{"formula": "Ru₂Si(100) surface", "sg": "Pnma", "case": "thickness t = 7.9 Å", "xc": "PBEsol", "density of states within about 0.2 eV of the Fermi energy [states/eV per atom]": 0.825}
{"formula": "MnCo(112̄0) surface", "sg": "P6̄m2", "case": "thickness t = 7.3 Å", "xc": "LDA", "remark": "doubtful", "density of states within about 0.2 eV of the Fermi energy [states/eV per atom]": 2.007}
{"formula": "Pb₃Sn", "sg": "P6₃/mmc", "xc": "r2SCAN", "density of states within about 0.2 eV of the Fermi energy [states/eV per atom]": 0.461}
{"formula": "Ti₃SnS₈", "sg": "P3̄m1", "case": "ultrathin sheet, 1-layer", "xc": "PBE+rVV10L", "remark": "doubtful", "density of states within about 0.2 eV of the Fermi energy [states/eV per atom]": 0.075}
{"formula": "CaSi2", "case": "(11-20) film, about 10 Å thick, with Sr for the outermost Ca", "xc": "PBEsol", "density of states within about 0.2 eV of the Fermi energy [states/eV per atom]": 0.247}
{"formula": "Ir₃Rh", "sg": "I4/mmm", "xc": "PBEsol", "density of states within about 0.2 eV of the Fermi energy [states/eV per atom]": 0.995, "Fermi velocity averaged over the Fermi surface [10⁵ m/s]": 5.637}
{"formula": "ordered Sn₀.₅Ge₀.₅Se₂", "sg": "P2/m", "case": "ultrathin sheet, 4-layer", "xc": "LDA", "density of states within about 0.2 eV of the Fermi energy [states/eV per atom]": 0.143}
{"formula": "NbSnS₄", "sg": "P2/m", "case": "ultrathin sheet, 1-layer", "xc": "LDA", "density of states within about 0.2 eV of the Fermi energy [states/eV per atom]": 0.451}
{"formula": "Y₂PtZn(110) surface", "sg": "P4/mmm", "case": "thickness t = 12.6 Å", "xc": "LDA", "density of states within about 0.2 eV of the Fermi energy [states/eV per atom]": 0.695}
{"formula": "Ru₂PtNi(112̄0) surface", "sg": "P3m1", "case": "thickness t = 5.4 Å", "xc": "LDA", "density of states within about 0.2 eV of the Fermi energy [states/eV per atom]": 1.516}
{"formula": "FeSb2", "sg": "Pnnm", "case": "(001) surface, 6.2 Å film", "xc": "PBEsol", "remark": "doubtful", "density of states within about 0.2 eV of the Fermi energy [states/eV per atom]": 0.913}
{"formula": "SrAg₂Hg(001) surface", "sg": "Cmcm", "case": "thickness t = 7.5 Å", "xc": "PBE", "density of states within about 0.2 eV of the Fermi energy [states/eV per atom]": 0.555}
{"formula": "Zr₂PtZn", "sg": "P4mm", "xc": "PBE", "density of states within about 0.2 eV of the Fermi energy [states/eV per atom]": 0.596}
{"formula": "FeTi2S2Se2", "sg": "C2/m", "xc": "PBEsol", "density of states within about 0.2 eV of the Fermi energy [states/eV per atom]": 0.557}
{"formula": "TiNbRu₂(110) surface", "sg": "Fm3̄m", "case": "thickness t = 8.7 Å", "xc": "r2SCAN", "remark": "doubtful", "density of states within about 0.2 eV of the Fermi energy [states/eV per atom]": 0.632}
{"formula": "ordered Ga₀.₅Al₀.₅Bi", "sg": "P3m1", "xc": "RPBE", "remark": "doubtful", "density of states within about 0.2 eV of the Fermi energy [states/eV per atom]": 0.031}
{"formula": "WTe₂ (tungsten ditelluride)", "sg": "Pmn2₁", "case": "ultrathin sheet, 1-layer", "xc": "LDA", "density of states within about 0.2 eV of the Fermi energy [states/eV per atom]": 0.161}
{"formula": "TaVN₂", "sg": "Imm2", "xc": "PBE", "remark": "doubtful", "density of states within about 0.2 eV of the Fermi energy [states/eV per atom]": 0.089}
{"formula": "T′-lanthanum cuprate(100) surface", "sg": "I4/mmm", "case": "thickness t = 8.0 Å", "xc": "PBE", "remark": "doubtful", "density of states within about 0.2 eV of the Fermi energy [states/eV per atom]": 0.399}
{"formula": "TiNbO₄(010) surface", "sg": "Cmmm", "case": "thickness t = 13.5 Å", "xc": "r2SCAN", "density of states within about 0.2 eV of the Fermi energy [states/eV per atom]": 0.545}
{"formula": "RuNi₃N(010) surface", "sg": "C2/m", "case": "thickness t = 11.8 Å", "xc": "r2SCAN+rVV10", "density of states within about 0.2 eV of the Fermi energy [states/eV per atom]": 0.900}
{"formula": "Ta₃CN₂(010) surface", "sg": "Amm2", "case": "thickness t = 4.6 Å", "xc": "WC", "density of states within about 0.2 eV of the Fermi energy [states/eV per atom]": 1.004}
{"formula": "TiMoN₂(112̄0) surface", "sg": "P6̄m2", "case": "thickness t = 4.3 Å", "xc": "PBE", "density of states within about 0.2 eV of the Fermi energy [states/eV per atom]": 0.688}
{"formula": "D022 VAl3", "sg": "I4/mmm", "case": "(100) surface, 5.7 Å film", "xc": "r2SCAN", "density of states within about 0.2 eV of the Fermi energy [states/eV per atom]": 0.556}
{"formula": "PbBi", "case": "(010)-oriented slab, ~13 Å thick, indexed on the ordered crystal's axes, outermost Pb replaced by In", "xc": "PBE", "density of states within about 0.2 eV of the Fermi energy [states/eV per atom]": 0.494}
{"formula": "MnP-type IrSi", "sg": "Pnma", "xc": "rVV10", "density of states within about 0.2 eV of the Fermi energy [states/eV per atom]": 0.399}
{"formula": "Cu", "case": "(110) film, about 11 Å thick, with Sb for the outermost Cu", "xc": "PBE+D3(BJ)", "density of states within about 0.2 eV of the Fermi energy [states/eV per atom]": 0.305}
{"formula": "InGaNAs", "sg": "R3m", "xc": "LDA", "density of states within about 0.2 eV of the Fermi energy [states/eV per atom]": 0.306}
{"formula": "CoSO", "sg": "P3m1", "case": "ultrathin sheet, 2-layer", "xc": "PBEsol", "density of states within about 0.2 eV of the Fermi energy [states/eV per atom]": 1.147}
{"formula": "NiSi (nickel monosilicide)", "sg": "Pmmn", "case": "(010) face, thickness t = 14.6 Å", "xc": "BLYP", "density of states within about 0.2 eV of the Fermi energy [states/eV per atom]": 0.328}
{"formula": "CoPtGe2", "sg": "Pmn21", "xc": "revPBE", "remark": "doubtful", "density of states within about 0.2 eV of the Fermi energy [states/eV per atom]": 0.254}
{"formula": "PdNi4", "sg": "R-3m", "case": "(10-11) surface, 8.9 Å film", "xc": "r2SCAN", "density of states within about 0.2 eV of the Fermi energy [states/eV per atom]": 0.862, "spin polarisation near the Fermi level [%]": -64.51, "maximum spin magnetic moment on a single atom [Bohr magnetons]": 1.022}